DFT results

DFT-PBEsol gives Fe2CoNiB4 [Pm, no. 6] (applied [100]–[010] shear of +3.6%) a DOS within ~0.2 eV of E_F of 0.527 states/eV per atom, a spin polarisation in the vicinity of the Fermi level of -59.36 %, a largest on-site spin moment of 0.710 Bohr magnetons, a strain energy of 6.406 meV atom⁻¹ and a shear stress component of 7.408 GPa.
DFT-PBE predicts that rock-salt LaS [Fm-3m] (-1% biaxial strain in the (001) plane) (remark: without LO-TO splitting) has a maximum zone-center phonon frequency (no LO-TO splitting) of 266 cm⁻¹.
DFT-PBE gives In2GaNAs2 [P3m1] (remark: doubtful: the cell is unstable against strain in DFT) an elastic constant C11 of 40.95 GPa, an elastic constant C12 of 90.06 GPa, an elastic constant C13 of 38.31 GPa, an elastic constant C33 of 130.9 GPa and an elastic constant C44 of 23.27 GPa.
DFT-r2SCAN predicts that ZrSiSe [P4/nmm] (remark: doubtful) has an elastic constant C44 of 84.25 GPa, a Poisson's ratio (Hill) of 0.220, a polycrystalline longitudinal sound velocity of 5.863 km/s, a transverse wave speed c_T in a polycrystalline solid of 3.513 km/s and a θ_D from the mean sound velocity of 436.6 K.
optB88-vdW predicts that Mg2ZnO3 [I4/mmm, no. 139] ((001) in-plane biaxial strain of -0.8%) has a mean atomic volume of 9.7 Å3/atom.
DFT-PBEsol predicts that In3AlN3As [Pm, no. 6] has a DOS within ~0.2 eV of E_F of 0.161 states/eV per atom.
DFT-PBEsol predicts that Ti2TaMoSi4 [Pmm2, no. 25] has a mean atomic volume of 14.7 Å3/atom.
DFT (LDA) gives Co2Ni2SiGe [P3m1, no. 156] a formation energy from the elements of -0.33 eV atom⁻¹.